Simulation summary

Compound & Space group & Case & Method & Remark & Result \\
\hline
In$_3$Na$_2$TiO$_6$ & C2/m & - & GGA-PBEsol & - & N(E) within ~0.4 eV of E$_F$ 0.164 states/eV per atom \\
ScTiHf$_2$Pd$_{12}$ & I4/mmm & uniaxially strained by -1.5% along [100], zero transverse strain & GGA-PBEsol & - & N(E) within ~0.4 eV of E$_F$ 0.180 states/eV per atom; E(ε) − E(0) 3.864 meV per atom; longitudinal stress in uniaxial tension (+) or compression (−) -5.507 GPa \\
V$_6$Cr$_2$Mo$_3$In & Immm & 6 GPa & r2SCAN+SOC & - & N(E) within ~0.4 eV of E$_F$ 0.750 states/eV per atom \\
VSnS$_3$Se & Ima2 & (001) biaxial strain, ε = +1% & HSE06 & doubtful: the cells may be in different spin or electronic states, so their differences needn't come from the stated change & N(E) within ~0.4 eV of E$_F$ 0.231 states/eV per atom; spin polarisation near the Fermi level 44.49 %; highest spin moment of any atom 1.310 μB \\